DFT results

Q: What does r²SCAN give for Pb on the Si site (Pb$_\text{Si}$) (site 1 of 9) in SnGe$_{6}$Si$_{9}$ (space group Pm, No. 6) (1-in-18 replacement)?
A: The lattice parameter along the a axis is 6.878 angstrom, the b-axis lattice constant is 3.972 angstrom, the cell length c is 13.13 angstrom, the average distance from the dopant site to its 4 nearest neighbors is 2.605 angstrom and the relative change in volume per atom is 2.391 %.